[r²SCAN] YRuRh2C in #123: E_form = -0.46 eV per atom
[GGA-PBEsol] MgHg3ZnS5 in #160: average electron effective mass = 0.06 mₑ
[r²SCAN] K2SnSeTe in P21/m: direction-averaged hole mass mh (harmonic mean) = 0.454 mₑ
[DD-RSH-CAM] orthorhombic WSnO4, (100) in-plane biaxial strain of +1.5% (remark: doubtful: the cell may not be fully relaxed): calculated lowest direct bandgap = 2.869 eV [experiment: unstrained WSnO4 (β, P213): optical gap = 2.91 eV (powder, microcubes)]